DFT results

1. BFO4Pb3 [Pbcm]: hybrid DFT (HSE06) electronic dielectric constant 4.35, refractive index n 2.09, birefringence 0.098, reflectivity below the band gap 0.124, electronic polarizability 18.3 Å³ per formula unit
2. Sr2RuO5 [Pnma]: hybrid DFT (HSE06) electronic dielectric constant 5.28, refractive index n 2.30, birefringence 0.064, reflectivity below the band gap 0.155, electronic polarizability 14.9 Å³ per formula unit
3. γ-O6Sr3W: hybrid DFT (HSE06) electronic dielectric constant 3.77, refractive index n 1.94, birefringence 0.014, reflectivity below the band gap 0.102, electronic polarizability 16.4 Å³ per formula unit
4. Ba2MoN4Zn [Pmmn]: hybrid DFT (HSE06) electronic dielectric constant 5.56, refractive index n 2.36, birefringence 0.190, reflectivity below the band gap 0.164, electronic polarizability 20.0 Å³ per formula unit
5. B2CaH16N4 [C2/m]: hybrid DFT (HSE06) electronic dielectric constant 2.57, refractive index n 1.60, birefringence 0.036, reflectivity below the band gap 0.054, electronic polarizability 14.8 Å³ per formula unit
6. zircon-type GdO4V: PBEsol+U electronic dielectric constant 4.50, lattice contribution to the permittivity ε_latt 7.87, refractive index n 2.12, birefringence 0.215, reflectivity below the band gap 0.129, electronic polarizability 10.5 Å³ per formula unit
7. CuGeIrS4 [Imma]: hybrid DFT (HSE06) electronic dielectric constant 9.44, refractive index n 3.07, birefringence 0.147, reflectivity below the band gap 0.259, electronic polarizability 21.4 Å³ per formula unit
8. AlO6SbZr [P42nm]: DFT (r2SCAN) electronic dielectric constant 4.04, lattice contribution to the permittivity ε_latt 12.3, refractive index n 2.01, birefringence 0.115, reflectivity below the band gap 0.112, electronic polarizability 12.0 Å³ per formula unit
9. CoEr2O14S2Te2 [P-1]: hybrid DFT (HSE06) electronic dielectric constant 3.19, refractive index n 1.79, birefringence 0.100, reflectivity below the band gap 0.080, electronic polarizability 28.3 Å³ per formula unit
10. SZn [P3m1]: hybrid DFT (HSE06) electronic dielectric constant 5.12, refractive index n 2.26, birefringence 0.011, reflectivity below the band gap 0.150, electronic polarizability 5.41 Å³ per formula unit; vs experimental value: SZn (phase not stated): electronic permittivity = 5.14 (298 K); SZn (sphalerite, F-43m): refractive index = 2.35 (at 589 nm); SZn (wurtzite, P63mc): size of the birefringence = 0.02
11. F6Fe2Zn [P42/mnm]: hybrid DFT (HSE06) electronic dielectric constant 2.36, refractive index n 1.54, birefringence 0.017, reflectivity below the band gap 0.045, electronic polarizability 8.03 Å³ per formula unit
12. FeO8RuSr4 [Cmmm]: r2SCAN+U and HSE06 electronic dielectric constant 4.84, lattice contribution to the permittivity ε_latt 18.4, refractive index n 2.20, birefringence 0.117, reflectivity below the band gap 0.141, electronic polarizability 25.8 Å³ per formula unit